Simulation summary

[HSE06 hybrid DFT] Ca3HfZr2N6 (100) surface [C2/m], 14.1 Å film: E_vac − E_VBM = 3.8 eV